Computed values

compound & space group & system & functional & remark & defect formation energy [eV] \\
\hline
K₂PdF₆ (potassium hexafluoropalladate(IV)) & P3̄m1 & Pdᵢ×, 27-atom supercell, referenced to the pure elements & HSE06 & doubtful: it includes the strain energy of another functional's geometry & 1.60 \\
Si₅Ge₄Sn & Cm & V(Ge)× (next to 1 Ge, 2 Si and 1 Sn), 30-atom supercell, referenced to the pure elements & PBEsol & - & 1.83 \\
Sc₂ZrIr₉ & P4/mmm & V(Ir)× (site 1 of 4), 24-atom supercell, referenced to the pure elements & r2SCAN+SOC & - & 2.41 \\
Zr2Ti2CrN5 & R3m & neutral N vacancy (next to 6 Ti), 40-atom cell, from the pure elements & SevenNet-l3i5 (machine-learned potential) & - & 2.70 \\